Calculated properties

compound, space group, case, theory, remark, result
Fe7Co(100), "I4/mmm, no. 139", d_slab = 5.9 Å, r²SCAN, -, electronic density of states near the Fermi level (within about 0.2 eV) 0.807 states/eV per atom; spin polarisation near the Fermi level -67.00 %; largest atomic spin magnetic moment 3.059 μB
WRh2(010), "Pnma, no. 62", d_slab = 6.5 Å, GGA-PBEsol, -, electronic density of states near the Fermi level (within about 0.2 eV) 1.037 states/eV per atom
Al2B3As3Sb2, Imm2, "(010) surface, 5.6 Å film", HLE17, "doubtful: the cells may differ in a second way, such as a distortion that only some of them made, so their differences needn't come from the stated change", electronic density of states near the Fermi level (within about 0.2 eV) 0.340 states/eV per atom
Sr8Ag(001), "I4/mmm, no. 139", d_slab = 8.8 Å, r²SCAN, doubtful, electronic density of states near the Fermi level (within about 0.2 eV) 1.072 states/eV per atom
LaCoGe2, -, "thin film exposing the (001) face, around 8 Å in thickness", HSE, -, electronic density of states near the Fermi level (within about 0.2 eV) 0.505 states/eV per atom
BaPt4Si4, -, "thin film exposing the (100) face, ≈13-Å-thick layer, indices in the ordered crystal's lattice basis", HSE, -, electronic density of states near the Fermi level (within about 0.2 eV) 0.251 states/eV per atom
CaScSe2(11-20), "R-3m, no. 166", d_slab = 5.9 Å, GGA-PBEsol, -, electronic density of states near the Fermi level (within about 0.2 eV) 0.572 states/eV per atom
B20 PdAl(110), -, d_slab = 10.3 Å, HSE, doubtful, electronic density of states near the Fermi level (within about 0.2 eV) 0.356 states/eV per atom
HfRhNiSn, F-43m, "(110) surface, 9.0 Å film", GGA-PBEsol, -, electronic density of states near the Fermi level (within about 0.2 eV) 0.698 states/eV per atom
PtTa2S6, "C2/m, no. 12", "two-dimensional crystal, 1-layer", SCAN+rVV10, -, electronic density of states near the Fermi level (within about 0.2 eV) 0.116 states/eV per atom
Mo3Co3Al2, R32, "(10-10) surface, 8.0 Å film", HSE, -, electronic density of states near the Fermi level (within about 0.2 eV) 0.608 states/eV per atom
LaAuSi, "P-6m2, no. 187", -, GGA-PBEsol, -, electronic density of states near the Fermi level (within about 0.2 eV) 0.688 states/eV per atom; average band velocity magnitude at EF 2.935 10⁵ m/s; Hill-averaged shear modulus GH 42.18 GPa; E_VRH 110.4 GPa; stiffness matrix element C11 181.3 GPa; stiffness matrix element C12 88.04 GPa